First-principles data

isolated neutral Nb–Hf atom pair, lowest electronic state found, head-on collision, vs. center-of-mass energy | scalar-relativistic ωB97M-V (remark: not checked against measurements; lacks spin-orbit coupling, which matters here) | r_min(E = 1 eV) 1.787 angstrom | r_min(E = 3 eV) 1.715 angstrom | r_min(E = 10 eV) 1.578 angstrom | r_min(E = 30 eV) 1.393 angstrom | r_min(E = 100 eV) 1.154 angstrom
isolated neutral S–Cu atom pair, lowest electronic state found, head-on collision, vs. center-of-mass energy | scalar-relativistic ωB97M-V (remark: not checked against measurements) | r_min(E = 1 eV) 1.558 angstrom | r_min(E = 3 eV) 1.488 angstrom | r_min(E = 10 eV) 1.339 angstrom | r_min(E = 30 eV) 1.136 angstrom | r_min(E = 100 eV) 0.886 angstrom | r_min(E = 300 eV) 0.687 angstrom
an isolated pair of neutral Zn and Ru atoms, lowest electronic state found, head-on collision, by centre-of-mass energy | scalar-relativistic ωB97M-V (remark: not checked against measurements) | r_min(E = 1000 eV) 0.611 angstrom | r_min(E = 3000 eV) 0.4386 angstrom
isolated neutral Ba–W atom pair, lowest electronic state found, head-on collision, vs. center-of-mass energy | scalar-relativistic CCSD(T) (remark: not checked against measurements) | r_min(E = 300 eV) 1.015 angstrom
isolated neutral Cl–Xe atom pair, lowest electronic state found, head-on collision, vs. center-of-mass energy | scalar-relativistic LDA (remark: not checked against measurements) | r_min(E = 1000 eV) 0.592 angstrom | r_min(E = 3000 eV) 0.3988 angstrom
isolated neutral B–Zn atom pair, lowest electronic state found, head-on collision, vs. center-of-mass energy | scalar-relativistic PBE0 (remark: not checked against measurements) | r_min(E = 1000 eV) 0.3271 angstrom | r_min(E = 3000 eV) 0.2006 angstrom
isolated neutral B–I atom pair, lowest electronic state found, head-on collision, vs. center-of-mass energy | scalar-relativistic CCSD(T) (remark: not checked against measurements) | r_min(E = 1000 eV) 0.4108 angstrom | r_min(E = 3000 eV) 0.2578 angstrom
an isolated pair of neutral Mn and I atoms, lowest electronic state found, head-on collision, by centre-of-mass energy | scalar-relativistic ωB97M-V (remark: not checked against measurements) | r_min(E = 1 eV) 1.951 angstrom | r_min(E = 3 eV) 1.847 angstrom | r_min(E = 10 eV) 1.650 angstrom | r_min(E = 30 eV) 1.414 angstrom | r_min(E = 100 eV) 1.124 angstrom | r_min(E = 300 eV) 0.869 angstrom